With rev-vdW-DF2, we obtain for the reaction Me-amd* + HI* → HMe-amd* + I* on Ir(111) (HMe-amd: N,N'-dimethylacetamidine, Me-amd: N,N'-dimethylacetamidinate) a transition-state I–H bond length for the bond being broken of 1.68 angstrom, a N–H distance in the transition state, forming bond of 2.06 angstrom, an imaginary frequency of the transition state (magnitude, rigid slab) of 197 cm-1, a Q_ads^TS (Bader, net) of -0.05 e and an E_ZPE(TS) − E_ZPE(IS) of -0.01 eV.

With HSE06 on r²SCAN geometries, we obtain for a Ga atom (neighbours O at 1.84, 1.87, 1.88 and 1.92 Å; nearest metal Ga at 2.82 Å; 2.29 Å from the defect) at an O vacancy (charge +2; the missing O was bonded to 1 Ga and 3 Zn; nearest metals Ga at 2.3 Å, Zn at 2.6 Å, Zn at 3.1 Å, Zn at 3.5 Å and Ga at 3.6 Å) in InGaZnO4 in a low-density amorphous state at 5.53 g/cm³ (remark: such values missed their lab check; a learned potential made the glass) a gallium-71 quadrupolar coupling C_Q of 35.0 MHz and an EFG asymmetry parameter η of 0.35.

With r²SCAN+rVV10, we obtain for the reaction [C5H14NSi]* + Hf(NMe2)4 → NMe2* + [C5H14NSi]Hf(NMe2)3* (Hf(NMe2)4 = tetrakis(dimethylamido)hafnium) at a full inhibitor layer of (dimethylamino)trimethylsilane (bound by SiMe3(NMe2) → SiC5H14N* + ½ H2; 2.0 per nm²) on bare Co(0001) (1.47 nm² cell) (remark: not checked against measurements; a structure isn't fully relaxed; from a constrained structure, not a true saddle) an energy of the transition state with respect to the separated reactants of 1.44 eV and an energy barrier with respect to the adsorbed state of 2.31 eV.

With r²SCAN on r²SCAN+rVV10 geometries, we obtain for the adsorbed product of the step O-Zr(C5H5)(NMe2)2* + O3 → O-Zr(C5H5)(NMe2)(NMeCH2-OOOH)* (earlier: ZrCp(NMe2)3 binds at O-H and loses NMe2 as HNMe2) on α-cristobalite SiO2(101) with 4.9 Q³ silanols/nm² (adsorbed at an areal density of 0.61/nm²) (remark: the product may have lower forms) an adsorbate-induced VL shift vs. the surface before adsorption of -0.63 eV.

Calculations on monoclinic (P21/c) ZrO2 with Ba on 9.38% of the cation sites and compensating vacancies on 4.69% of the O sites (stress-free, one quasi-random Zr29Ba3O61 cell) with r²SCAN+rVV10 (remark: not checked against measurements) yield an average high-frequency dielectric constant ε∞ of 4.78.

Calculations on AlMe2Cl adsorbed on bare α-Al2O3(1-102) (coverage 0.82 per nm², intact) with rev-vdW-DF2//r²SCAN+rVV10 (remark: not checked against measurements) yield an E(adsorbate/surface) − E(surface) − ½E([AlMe2Cl]2) of -2.04 eV.

Calculations on W-site Nb paired with a neighbouring S vacancy in free-standing ML 2H-WS2 with dielectric-dependent range-separated hybrid r²SCAN (remark: such values missed their lab check) yield a trap level Et − Ev (0/-1) of 0.98 eV, a trap depth Ec − Et (0/-1) of 1.95 eV and a (0/-1) charge transition level relative to the vacuum level of -5.46 eV.

Calculations on Co3/H-Si(111), with one H on every top Si atom (most stable structure found, including reactions with the surface) with r²SCAN+rVV10 (remark: it reacts with the surface, and a lower structure may well be missing) yield a shortest Co-Co distance in the cluster of 2.54 angstrom, a shortest distance to a surface H atom of 1.54 angstrom, a net spin magnetization of the cluster by Hirshfeld partitioning of 2.1 μB and a cluster–support adhesion energy, E_adh (gas-phase cluster fixed in the adsorbed geometry as reference, positive for binding) of 7.46 eV.